{"formula": "BaCdAsF", "sg": "P4/nmm", "xc": "r²SCAN", "optical dielectric constant calculated with r2SCAN": 7.05}
{"formula": "BaGe2O5 (barium digermanate)", "sg": "C2/c", "xc": "r²SCAN", "optical dielectric constant calculated with r2SCAN": 2.91}
{"formula": "MgZn4O5", "sg": "P3m1", "xc": "r²SCAN", "optical dielectric constant calculated with r2SCAN": 3.96}
{"formula": "YZnPO", "sg": "R-3m", "xc": "r²SCAN", "optical dielectric constant calculated with r2SCAN": 7.65}
{"formula": "Li2TiN2", "sg": "P-3m1", "xc": "r²SCAN", "optical dielectric constant calculated with r2SCAN": 8.83}
{"formula": "AgZnInTe3", "sg": "Cm", "xc": "r²SCAN", "optical dielectric constant calculated with r2SCAN": 9.14}
{"formula": "MgBeSn2P4", "sg": "I-4", "xc": "r²SCAN", "optical dielectric constant calculated with r2SCAN": 9.18}
{"formula": "Tl3P11", "sg": "Pbcn", "xc": "r²SCAN", "optical dielectric constant calculated with r2SCAN": 8.15}
{"formula": "YMoN3", "sg": "C2/c", "xc": "r²SCAN", "optical dielectric constant calculated with r2SCAN": 7.18}
{"formula": "Rb2S5", "sg": "P212121", "xc": "r²SCAN", "optical dielectric constant calculated with r2SCAN": 3.94}
{"formula": "Cu2Ga2Te3Se", "sg": "C2", "xc": "r²SCAN", "optical dielectric constant calculated with r2SCAN": 11.16}
{"formula": "YBiO3", "sg": "R3c", "xc": "r²SCAN", "optical dielectric constant calculated with r2SCAN": 4.87}
{"formula": "stannite Cu2CdSiTe4", "xc": "r²SCAN", "optical dielectric constant calculated with r2SCAN": 10.76}
{"formula": "InGa3O6", "sg": "Cm", "xc": "r²SCAN", "optical dielectric constant calculated with r2SCAN": 3.88}
{"formula": "LiCa2CuN2", "sg": "P42/mnm", "xc": "r²SCAN", "optical dielectric constant calculated with r2SCAN": 6.70}
{"formula": "Li2Tl2GeTe4", "sg": "Fmm2", "xc": "r²SCAN", "optical dielectric constant calculated with r2SCAN": 10.02}
{"formula": "Al2GeSe", "sg": "I-42d", "xc": "r²SCAN", "optical dielectric constant calculated with r2SCAN": 9.22}
{"formula": "SnIrSe", "sg": "P21/c", "xc": "r²SCAN", "optical dielectric constant calculated with r2SCAN": 18.78}
{"formula": "MgGeAs2", "sg": "I-42d", "xc": "r²SCAN", "optical dielectric constant calculated with r2SCAN": 10.01}
{"formula": "clinopyroxene zinc metasilicate", "xc": "r²SCAN", "optical dielectric constant calculated with r2SCAN": 3.05}
{"formula": "Cd5Te4S", "sg": "P3m1", "xc": "r²SCAN", "optical dielectric constant calculated with r2SCAN": 7.09}
{"formula": "BaTe3O7", "sg": "P2_1/c", "xc": "r²SCAN", "optical dielectric constant calculated with r2SCAN": 4.09}
{"formula": "BaSn3O4", "sg": "P-62c", "xc": "r²SCAN", "optical dielectric constant calculated with r2SCAN": 5.50}
{"formula": "NaReO4 (sodium perrhenate)", "sg": "I4_1/a", "xc": "r²SCAN", "optical dielectric constant calculated with r2SCAN": 3.02}
{"formula": "delafossite copper gallium oxide", "sg": "R-3m", "xc": "r²SCAN", "optical dielectric constant calculated with r2SCAN": 5.46}
{"formula": "ZnSnF6", "sg": "R-3", "xc": "r²SCAN", "optical dielectric constant calculated with r2SCAN": 2.26}
{"formula": "Bi3InSe6", "sg": "R3m", "xc": "r²SCAN", "optical dielectric constant calculated with r2SCAN": 13.88}
{"formula": "CaBi4O9", "sg": "P2/c", "xc": "r²SCAN", "optical dielectric constant calculated with r2SCAN": 5.87}
{"formula": "BaHf(BO3)2", "sg": "R-3c", "xc": "r²SCAN", "optical dielectric constant calculated with r2SCAN": 3.20}
{"formula": "Mg2Zn3Te5", "sg": "C2", "xc": "r²SCAN", "optical dielectric constant calculated with r2SCAN": 6.51}
{"formula": "CuCdSeI", "sg": "Pna21", "xc": "r²SCAN", "optical dielectric constant calculated with r2SCAN": 6.79}
{"formula": "Ca2Sb2O7", "sg": "Imma", "xc": "r²SCAN", "optical dielectric constant calculated with r2SCAN": 3.66}